Calculated properties

We ran r2SCAN on RhPtZn (space group Pm) and found that its partial DOS of Rh 4d states at EF per eV and Rh atom is 1.11, its partial DOS of Pt 5d states at EF per eV and Pt atom is 0.61 and its partial DOS of Zn 3d states at EF per eV and Zn atom is 0.015.
When K2V3Br8 (space group #12) is calculated with r2SCAN+U+rVV10, the effective electron mass in the b direction is 1.6 mₑ, the effective electron mass at 9° to the ab-plane normal is 10 mₑ and the conduction-band effective mass at 9° from the a axis is 20 mₑ.
When Mn2GeC (space group #194) is calculated with r2SCAN, the partial DOS of Mn 3d states at EF per eV and Mn atom is 0.17, the partial DOS of Ge 4s states at EF per eV and Ge atom is 0.005, the partial DOS of Ge 4p states at EF per eV and Ge atom is 0.062 and the partial DOS of C 2p states at EF per eV and C atom is 0.032.
We ran r2SCAN on NbVCAs (space group #186) and found that its reflectance at a wavelength of 450 nm is 47 %, its reflectance at a wavelength of 550 nm is 52 %, its reflectance at a wavelength of 633 nm is 56 % and its reflectance at a wavelength of 650 nm is 56 %.
We ran r2SCAN+rVV10 on Fr2CuSb (space group #63) and found that its Cu–Sb nearest-neighbor distance is 2.49 Å and its Fr–Cu nearest-neighbor distance is 3.64 Å.
When C15H8ClNO2 (space group #2) is calculated with r2SCAN+rVV10, the stiffness matrix element C24 is -0.5 GPa, the stiffness matrix element C25 is 2.7 GPa, the stiffness matrix element C26 is -0.7 GPa, the stiffness matrix element C34 is -6.2 GPa, the stiffness matrix element C35 is 4.2 GPa and the stiffness matrix element C36 is -3.8 GPa.
When BaMg (space group #74) is calculated with r2SCAN, the volume-specific absorption cross-section σ_abs/V of a small sphere in H₂O (400–700 nm) is 28 μm²/μm³ and the volume-specific absorption cross-section σ_abs/V of a small sphere in H₂O (700–1350 nm) is 8.4 μm²/μm³.
We ran r2SCAN+rVV10 on TlCdBr3 (space group #62) and found that its b-axis hole effective mass is 0.71 mₑ, its a-axis hole mass mh,a is 1.1 mₑ and its effective mass of holes in the c direction is 3.7 mₑ.
When MgSb2H4F16 (space group #2) is calculated with r2SCAN+rVV10, the mean Bader atomic volume of magnesium is 4.5 Å^3, the mean Bader atomic volume of antimony is 8.2 Å^3, the mean Bader atomic volume of hydrogen is 0.9 Å^3 and the mean Bader atomic volume of fluorine is 14.9 Å^3.
When BaMg3Ga (space group #11) is calculated with r2SCAN, the shear modulus is 18.7 GPa, the E is 46.0 GPa, the Poisson coefficient is 0.23, the D_calc is 3.35 g/cm3, the K is 27.2 GPa and the Ranganathan–Ostoja-Starzewski anisotropy index is 1.9.
We ran r2SCAN+rVV10 on KIF (space group #139) and found that its electron DOS mass mde is 1.0 mₑ, its CB effective density of states at 300 K is 2.7e+19 per cm³, its energy separation to the next conduction band is 3.18 eV, its mh is 0.96 mₑ, its hole density-of-states effective mass is 4.3 mₑ and its effective density of states in the valence band at 300 K is 2.2e+20 per cm³.
We ran r2SCAN on Y6In5Ga (space group #65) and found that its volume-specific absorption cross-section σ_abs/V of a small sphere in H₂O (400–700 nm) is 14 μm²/μm³ and its volume-specific absorption cross-section σ_abs/V of a small sphere in H₂O (700–1350 nm) is 3.6 μm²/μm³.
When Ba2ZnSbAs (space group #11) is calculated with r2SCAN+rVV10, the stiffness matrix element C11 is 40.7 GPa, the stiffness matrix element C12 is 17.5 GPa, the stiffness matrix element C13 is 22.7 GPa, the stiffness matrix element C22 is 79.6 GPa, the stiffness matrix element C23 is 22.8 GPa and the stiffness matrix element C33 is 51.5 GPa.
When KTlMo2O8 (space group #164) is calculated with r2SCAN, the electron DOS mass mde is 15 mₑ, the CB effective density of states at 300 K is 1.5e+21 per cm³, the energy separation to the next conduction band is 1.14 eV, the mh is 4.6 mₑ, the hole density-of-states effective mass is 13 mₑ and the effective density of states in the valence band at 300 K is 1.1e+21 per cm³.
We ran r2SCAN on NbGaSi (space group #63) and found that its partial DOS of Nb 4d states at EF per eV and Nb atom is 0.50, its partial DOS of Ga 4s states at EF per eV and Ga atom is 0.003, its partial DOS of Ga 4p states at EF per eV and Ga atom is 0.086 and its partial DOS of Si 3p states at EF per eV and Si atom is 0.044.
When La2IrAu (space group #11) is calculated with r2SCAN, the number of 5d electrons per gold atom in filled states is 9.5 and the occupied Au 5d band center relative to the Fermi level is -5.08 eV.
We ran r2SCAN on Ta3GeB (space group #63) and found that its number of 5d electrons per tantalum atom in filled states is 4.0, its occupied Ta 5d band center relative to the Fermi level is -2.90 eV, its number of 4s electrons per germanium atom in filled states is 1.3, its occupied Ge 4s band center relative to the Fermi level is -9.96 eV, its number of 4p electrons per germanium atom in filled states is 3.0 and its occupied Ge 4p band center relative to the Fermi level is -3.98 eV.
We ran r2SCAN on Sr3Cu4Sb4 (space group #71) and found that its L* value is 74, its CIELAB red-green coordinate a* is 0.00, its colour coordinate b* is -3 and its CIELAB chroma is 3.
We ran r2SCAN on Sc3Rh2In3 (space group #189) and found that its number of 3d electrons per scandium atom in filled states is 1.8, its occupied Sc 3d band center relative to the Fermi level is -1.99 eV, its number of 4d electrons per rhodium atom in filled states is 8.5, its occupied Rh 4d band center relative to the Fermi level is -2.42 eV, its number of 5s electrons per indium atom in filled states is 1.1 and its occupied In 5s band center relative to the Fermi level is -5.86 eV.
When Ca2YNbO6 (space group #14) is calculated with r2SCAN, the energy separation between the two highest valence bands is 0.00 eV.
We ran r2SCAN+rVV10 on C3H10ClN3S (space group P-1) and found that its pressure derivative of the band gap is 1.3 meV/GPa, its calculated slope of Eg versus the natural logarithm of volume is -0.02 eV, its calculated aV (lowest direct gap) is 0.12 eV and its K is 17.9 GPa.
We ran r2SCAN on La4Ga3Ge (space group #25) and found that its calculated band gap Eg is 0.0 eV.
When CaAu4Ga2 (space group #139) is calculated with r2SCAN, the volume per atom is 19 Å³/atom.
We ran HSE06 on AgTaF6 (space group #163) and found that its calculated smallest valence-to-conduction band separation at the same k-point is 5.44 eV, its calculated energy gap including spin-orbit interaction is 5.25 eV and its calculated Eg^dir (with SOC) is 5.25 eV.